1. MgCrP2O7 (C2): r²SCAN+U and HSE06 (remark: signs depend on the cell's orientation) e34 coefficient 0.82 C/m2, e36 coefficient -0.07 C/m2